HSE06 run on BN (space group F-43m), Be on B's site next to a vacancy of N, charge +1, spin 1/2, about C3v symmetry, nucleus: B with 4 N at 1.55 to 1.57 Å, 2.57 Å from the atom with the most spin, mean of 3 alike, the lower in isotropic coupling's size of 2 such (remark: in a test radical the isotropic part was over 25% off the all-electron value) finished: principal ¹¹B hyperfine value (smallest in size) = 1.84 MHz, principal ¹¹B hyperfine value (middle in size) = 1.84 MHz, principal ¹¹B hyperfine value (largest in size) = 4.05 MHz, core-polarization part of the isotropic ¹¹B hyperfine coupling = -0.16 MHz